Formula; Functional; Remark; Relative energy of substitutional Ru, referenced to the most stable Ru state there [eV]; E(Ru_Ir + V_Ir pair) − E(most stable Ru state there) [eV]
ruthenium impurity diffusion along the Σ7 [-111](321) STGB of FCC iridium; DFT (PBEsol); the same calculation in r2SCAN missed its lab check; 0.00; 1.56